formula  space group  functional  formation energy [eV per atom]
Pt2Sn5  R-3m, No. 166  PET-MAD-S 1.6 (machine-learned potential)  -0.31
ZrTi4Ir  C2/m, No. 12  PET-OMat-S (machine-learned potential)  -0.36